formula & space group & system & method & remark & result \\
\hline
2H-NbSe2 & - & -1% uniaxial deformation along [11-20] & DFT (LDA) & - & density of states N(E) averaged over approximately E_F ± 0.2 eV 0.927 states/eV per atom; strain energy per atom 0.878 meV/atom; σ_uniaxial (tensile > 0) -1.347 GPa \\
Hf3Ta3Si4 & Amm2 & -2% uniaxial strain along [100] & DFT (PBEsol) & - & density of states N(E) averaged over approximately E_F ± 0.2 eV 0.300 states/eV per atom; strain energy per atom 4.036 meV/atom; σ_uniaxial (tensile > 0) -3.838 GPa \\
MoNiCu5 & Cm, No. 8 & - & hybrid DFT (HSE06) & - & density of states N(E) averaged over approximately E_F ± 0.2 eV 0.448 states/eV per atom \\
YAu2Al & Fm-3m, No. 225 & - & RPA@r2SCAN & doubtful: it includes the strain energy of another functional's geometry & E_f -0.72 eV atom⁻¹ \\